Simulation summary

- H3O⁺-assisted cleavage of the Si–O bond by HF in water for the Si(OSiH3)2(OCH3)-OSiH3 cluster model of SiO2, 1 M pre-complexed etchant, +3 explicit H2O, associative route, alternative to the lowest route found: ωB97M-V/SMD//B3LYP-D4 (remark: this method missed its lab check) Gibbs energy barrier at 25 °C (largest rise from the reactants or any minimum reached first) 61.8 kJ/mol
- Si–H bond cleavage in the silicon cluster model SiH2(SiH3)-H by HF2⁻ in aqueous solution, microsolvated by 3 extra waters, 1 mol/L etchant, associative route: LC-ωPBE-D3(BJ)/SMD//B3LYP-D4 (remark: this method missed its lab check) Gibbs energy barrier at 25 °C (largest rise from the reactants or any minimum reached first) 77.8 kJ/mol, log10 of the Eyring rate per bond in s⁻¹ (25 °C, 1 mol/L of etchant) -0.8
- aqueous-phase H2O2 oxidation of the Si-Si bond in Si(OH)2-Si on a silicon (100) surface modeled by an edge of a ten-atom silicon cage with H termination, 3 additional explicit water molecules, 1 M etchant, stepwise oxidation, alternative to the lowest pathway found: ωB97M-V/SMD//B3LYP-D4 (remark: this method missed its lab check) Gibbs energy barrier at 25 °C (largest rise from the reactants or any minimum reached first) 86.9 kJ/mol
- neutral Ge–Sn bond hydrolysis in GeH2(OH)–SnH3 (GeSn cluster model) in water, microsolvated by 3 additional waters, in pure water, direct adduct-free channel, not the lowest channel located: PBE0-D3(BJ)/SMD//B3LYP-D4 (remark: this method missed its lab check) Gibbs energy barrier at 25 °C (largest rise from the reactants or any minimum reached first) 111.4 kJ/mol
- the aqueous cleavage of the Ge-H bond of GeH(GeH3)F-H (a cluster model of germanium) by HF2⁻, 3 further explicit waters, etchant at 1 mol/L, direct path with no adduct: LC-ωPBE-D3(BJ)/SMD//B3LYP-D4 (remark: this method missed its lab check; ωB97M-V's barriers for Ge and SiGe are far above those from measured etch rates) Gibbs energy barrier at 25 °C (largest rise from the reactants or any minimum reached first) 128.8 kJ/mol, log10 of the Eyring rate per bond in s⁻¹ (25 °C, 1 mol/L of etchant) -9.8
- aqueous cleavage of the Si-O bond of Si(OCH3)2(CH2OC(O)(CH2CH2CH3))-OCH3 by acid hydrolysis with H3O⁺, microsolvated by 3 extra waters, 1 mol/L etchant, associative route: LC-ωPBE-D3(BJ)/SMD//B3LYP-D4 (remark: this method missed its lab check; probably too high, as the hydronium must stay beside the bond) Gibbs energy barrier at 25 °C (largest rise from the reactants or any minimum reached first) 71.8 kJ/mol, log10 of the Eyring rate per bond in s⁻¹ (25 °C, 1 mol/L of etchant) 0.2
- neutral Zr–O bond hydrolysis in Zr(OH)2F–OZr(OH)3 (ZrO2 cluster model) in water, pure-water hydrolysis, 3 explicit water molecules added: ωB97M-V/SMD//B3LYP-D4 (remark: this method missed its lab check; the metal has fewer neighbors than in many solids, so may react far more easily than its film; the metal may hold too few waters; ωB97M-V's barriers on metals are below measured ones; forms with a further bridge, which can be much lower, were left out) Gibbs energy barrier at 25 °C (largest rise from the reactants or any minimum reached first) 56.9 kJ/mol, log10 of the Eyring rate per bond in s⁻¹ (25 °C, in pure water) 2.8
- Si–F cleavage through HF-assisted water attack on Si(OH)3-F in aqueous solution, 3 added explicit waters, c(etchant) = 1 mol/L, associative path instead of the lowest path located: DLPNO-CCSD(T)/CBS//B3LYP-D4 plus ωB97M-V/SMD solvation (remark: this method missed its lab check) Gibbs energy barrier at 25 °C (largest rise from the reactants or any minimum reached first) 94.8 kJ/mol
- the aqueous cleavage of the Si-N bond of Si(NHSiH3)2(OH)-NHSiH3 (a cluster model of silicon nitride) by F⁻, 3 further explicit waters, etchant at 1 mol/L, associative path: r2SCAN-D4/SMD//B3LYP-D4 (remark: this method missed its lab check; ωB97M-V's Si-N barriers are far below those from measured etch rates) Gibbs energy barrier at 25 °C (largest rise from the reactants or any minimum reached first) 54.0 kJ/mol, log10 of the Eyring rate per bond in s⁻¹ (25 °C, 1 mol/L of etchant) 3.3
- aqueous cleavage of the Si-O bond of Si(OH)-O at a corner of the cage Si4O6, whose other corners bear H (a cluster model of SiO2) by OH⁻, 3 added explicit waters, c(etchant) = 1 mol/L, associative path instead of the lowest path located: ωB97M-V/C-PCM//B3LYP-D4 (remark: this method missed its lab check) Gibbs energy barrier at 25 °C (largest rise from the reactants or any minimum reached first) 64.6 kJ/mol
- combined attack of HF and H3O⁺ in aqueous solution that cleaves the Si–N bond at a Si(OH)-NH vertex of the Si4(NH)6 cage (silicon nitride cluster model, H on the other vertices), extra explicit H2O: 3, etchant: 1 mol/L, preassociated, pathway: direct, no adduct: ωB97M-V/C-PCM//B3LYP-D4 (remark: this method missed its lab check; ωB97M-V's Si-N barriers are far below those from measured etch rates) Gibbs energy barrier at 25 °C (largest rise from the reactants or any minimum reached first) 14.1 kJ/mol, log10 of the Eyring rate per bond in s⁻¹ (25 °C, 1 mol/L of preassociated etchant) 10.3
- Si–O bond cleavage in Si(OH)2F-OSiH3 (a cluster model of SiO2) by H2O2 in aqueous solution with the reagent's O–O bond left intact, microsolvated by 3 extra waters, 1 mol/L etchant, associative route: DLPNO-CCSD(T)/CBS//B3LYP-D4 plus ωB97M-V/SMD solvation (remark: this method missed its lab check) Gibbs energy barrier at 25 °C (largest rise from the reactants or any minimum reached first) 90.2 kJ/mol, log10 of the Eyring rate per bond in s⁻¹ (25 °C, 1 mol/L of etchant) -3.0
- the aqueous oxidation of the Ge-Ge bond of GeHF2-GeH3 (a cluster model of germanium) by peracetic acid, 3 further explicit waters, etchant at 1 mol/L, an alternative to the lowest path found, one-step oxidation: ωB97M-V/SMD//B3LYP-D4 (remark: this method missed its lab check; probably too high, as this functional overestimates saddles with a long O-O bond; ωB97M-V's barriers for Ge and SiGe are far above those from measured etch rates) Gibbs energy barrier at 25 °C (largest rise from the reactants or any minimum reached first) 122.3 kJ/mol
- aqueous cleavage of the Si-N bond of SiF3-NHSiH3 (a cluster model of silicon nitride) by water (helped by acetic acid), microsolvated by 3 extra waters, 1 mol/L etchant, associative route: LC-ωPBE-D3(BJ)/SMD//B3LYP-D4 (remark: this method missed its lab check; ωB97M-V's Si-N barriers are far below those from measured etch rates) Gibbs energy barrier at 25 °C (largest rise from the reactants or any minimum reached first) 27.4 kJ/mol, log10 of the Eyring rate per bond in s⁻¹ (25 °C, 1 mol/L of etchant) 8.0
- the aqueous oxidation of the Si-Si bond of Si(OH)3-SiH3 (a cluster model of silicon) by HOCl, 3 further explicit waters, etchant at 1 mol/L, an alternative to the lowest path found, multistep oxidation: r2SCAN-D4/SMD//B3LYP-D4 (remark: this method missed its lab check) Gibbs energy barrier at 25 °C (largest rise from the reactants or any minimum reached first) 53.8 kJ/mol
- aqueous cleavage of the Si-N bond of Si(OH)-NH at a corner of the cage Si4(NH)6, whose other corners bear H (a cluster model of silicon nitride) by water, direct pathway with no adduct intermediate, in pure water, 3 extra water molecules treated explicitly: ωB97M-V/C-PCM//B3LYP-D4 (remark: this method missed its lab check; ωB97M-V's Si-N barriers are far below those from measured etch rates) Gibbs energy barrier at 25 °C (largest rise from the reactants or any minimum reached first) 65.4 kJ/mol, log10 of the Eyring rate per bond in s⁻¹ (25 °C, in pure water) 1.3
- H3PO4-mediated Si–N bond cleavage in the Si(NH2)3-N(SiH3)2 cluster model of SiN_x in water, 3 added explicit waters, c(etchant) = 1 mol/L, associative path instead of the lowest path located: ωB97M-V/SMD//B3LYP-D4 (remark: this method missed its lab check; rough, as a constrained structure stands in for a saddle; ωB97M-V's Si-N barriers are far below those from measured etch rates) Gibbs energy barrier at 25 °C (largest rise from the reactants or any minimum reached first) 73.1 kJ/mol
- H3O⁺-promoted hydrolysis of the Si–N bond of the Si3N4 model cluster Si(NH2)F2-NHSiH3 in water, 3 added explicit waters, c(etchant) = 1 mol/L, associative path instead of the lowest path located: DLPNO-CCSD(T)/CBS//B3LYP-D4 plus ωB97M-V/SMD solvation (remark: this method missed its lab check; ωB97M-V's Si-N barriers are far below those from measured etch rates) Gibbs energy barrier at 25 °C (largest rise from the reactants or any minimum reached first) 46.1 kJ/mol
- H2O2-mediated oxidation of the SiGe model compound Si(GeH3)(SiH3)(OH)–H at the Si–H bond in water, 3 additional explicit water molecules, 1 M etchant, stepwise oxidation, alternative to the lowest pathway found: PBE0-D3(BJ)/SMD//B3LYP-D4 (remark: this method missed its lab check) Gibbs energy barrier at 25 °C (largest rise from the reactants or any minimum reached first) 118.6 kJ/mol
- aqueous cleavage of the Si-Br bond of Si(SiH3)3-Br (a cluster model of silicon after a halogen's etch) by water (helped by NH4⁺), microsolvated by 3 extra waters, 1 mol/L etchant, associative route: LC-ωPBE-D3(BJ)/SMD//B3LYP-D4 (remark: this method missed its lab check) Gibbs energy barrier at 25 °C (largest rise from the reactants or any minimum reached first) 37.7 kJ/mol, log10 of the Eyring rate per bond in s⁻¹ (25 °C, 1 mol/L of etchant) 6.2
- aqueous oxidation of the Si-H bond of Si(BH3⁻)(SiH3)(OH)-H (a cluster model of silicon with boron) by HO2⁻, 3 additional explicit water molecules, 1 M etchant, stepwise oxidation: ωB97M-V/C-PCM//B3LYP-D4 (remark: this method missed its lab check; continuum solvation is poor at so high a charge) Gibbs energy barrier at 25 °C (largest rise from the reactants or any minimum reached first) 87.6 kJ/mol, log10 of the Eyring rate per bond in s⁻¹ (25 °C, 1 mol/L of etchant) -2.6
- Ge–O bond cleavage in Ge(OGeH3)(OH)2-OGeH3 (a cluster model of GeO2) by H2O2 in aqueous solution with the reagent's O–O bond left intact, microsolvated by 3 extra waters, 1 mol/L etchant, associative route: r2SCAN-D4/SMD//B3LYP-D4 (remark: this method missed its lab check; a lower path may exist) Gibbs energy barrier at 25 °C (largest rise from the reactants or any minimum reached first) 52.7 kJ/mol, log10 of the Eyring rate per bond in s⁻¹ (25 °C, 1 mol/L of etchant) 3.6
- the aqueous cleavage of the Si-N bond of Si(NHSiH3)2F-NHSiH3 (a cluster model of silicon nitride) by HF2⁻, 3 further explicit waters, etchant at 1 mol/L, associative path: LC-ωPBE-D3(BJ)/SMD//B3LYP-D4 (remark: this method missed its lab check; ωB97M-V's Si-N barriers are far below those from measured etch rates) Gibbs energy barrier at 25 °C (largest rise from the reactants or any minimum reached first) 48.3 kJ/mol, log10 of the Eyring rate per bond in s⁻¹ (25 °C, 1 mol/L of etchant) 4.3
- HF-induced splitting of Si(OH)3-OSi(OH)3 (SiO2 model cluster) at its Si–O bond under aqueous conditions, microsolvated by 3 extra waters, 1 mol/L etchant, associative route: DLPNO-CCSD(T)/CBS//B3LYP-D4 plus ωB97M-V/SMD solvation (remark: this method missed its lab check) Gibbs energy barrier at 25 °C (largest rise from the reactants or any minimum reached first) 71.1 kJ/mol, log10 of the Eyring rate per bond in s⁻¹ (25 °C, 1 mol/L of etchant) 0.3
- Si-O bond breaking (Hf silicate cluster: Si(OH)3-OHf(OH)3, attacking species: H2O, assisting species: H3PO4, solvent: water), microsolvated by 3 extra waters, 1 mol/L etchant, associative route: ωB97M-V/SMD//B3LYP-D4 (remark: this method missed its lab check; the metal has fewer neighbors than in many solids, so may react far more easily than its film; the metal may hold too few waters; forms with a further bridge, which can be much lower, were left out) Gibbs energy barrier at 25 °C (largest rise from the reactants or any minimum reached first) 86.6 kJ/mol, log10 of the Eyring rate per bond in s⁻¹ (25 °C, 1 mol/L of etchant) -2.4
- attack of aqueous HO2⁻ on the Si model cluster Si(SiH3)(OH)2-SiH3 that splits the Si–Si bond while preserving the anion's O–O linkage, 3 added explicit waters, c(etchant) = 1 mol/L, associative path instead of the lowest path located: LC-ωPBE-D3(BJ)/SMD//B3LYP-D4 (remark: this method missed its lab check) Gibbs energy barrier at 25 °C (largest rise from the reactants or any minimum reached first) 47.2 kJ/mol
- Si–Si bond-breaking reaction in H2O solution between the OH⁻ anion and an edge SiH2-Si unit of the H-saturated Si10 cage representing a silicon (100) facet, microsolvated by 3 extra waters, 1 mol/L etchant, direct reaction without forming an adduct, not the most favorable path found: ωB97M-V/C-PCM//B3LYP-D4 (remark: this method missed its lab check) Gibbs energy barrier at 25 °C (largest rise from the reactants or any minimum reached first) 62.6 kJ/mol
- Si–H bond breaking by F⁻ attack on Si(GeH3)(OH)2-H in water (cluster model for SiGe), microsolvated by 3 extra waters, 1 mol/L etchant, associative route: ωB97M-V/C-PCM//B3LYP-D4 (remark: this method missed its lab check) Gibbs energy barrier at 25 °C (largest rise from the reactants or any minimum reached first) 58.5 kJ/mol, log10 of the Eyring rate per bond in s⁻¹ (25 °C, 1 mol/L of etchant) 2.5
- the aqueous cleavage of the Si-Si bond of SiH(OSiH3)2-SiH3 (a cluster model of silicon's native oxide) by water, 3 further explicit waters, in pure water, an alternative to the lowest path found, associative path: ωB97M-V/SMD//B3LYP-D4 (remark: this method missed its lab check) Gibbs energy barrier at 25 °C (largest rise from the reactants or any minimum reached first) 100.8 kJ/mol
- aqueous-phase Si–C bond cleavage by H2O in Si(CH2SiH3)2(OH)-CH2SiH3 (SiC or SiCO cluster model), direct pathway with no adduct intermediate, in pure water, 3 extra water molecules treated explicitly: LC-ωPBE-D3(BJ)/SMD//B3LYP-D4 (remark: this method missed its lab check) Gibbs energy barrier at 25 °C (largest rise from the reactants or any minimum reached first) 192.1 kJ/mol, log10 of the Eyring rate per bond in s⁻¹ (25 °C, in pure water) -20.9
- cleavage of the Ge–O bond by aqueous F⁻ in the Ge(OGeH3)(OH)2-OGeH3 cluster model of GeO2, 3 added explicit waters, c(etchant) = 1 mol/L, associative path instead of the lowest path located: ωB97M-V/SMD//B3LYP-D4 (remark: this method missed its lab check) Gibbs energy barrier at 25 °C (largest rise from the reactants or any minimum reached first) 74.0 kJ/mol
- NbO(OH)2-NHNbO(OH)2 + OH⁻ reaction in water (Nb–N cleavage, cluster model of an oxidized Nb nitride surface), 3 extra explicit H2O, [etchant] = 1 M, hydrolysis pathway: PBE0-D3(BJ)/SMD//B3LYP-D4 (remark: this method missed its lab check; the metal has fewer neighbors than in many solids, so may react far more easily than its film; the metal may hold too few waters; ωB97M-V's barriers on metals are below measured ones; forms with a further bridge, which can be much lower, were left out) Gibbs energy barrier at 25 °C (largest rise from the reactants or any minimum reached first) 44.7 kJ/mol, log10 of the Eyring rate per bond in s⁻¹ (25 °C, 1 mol/L of etchant) 5.0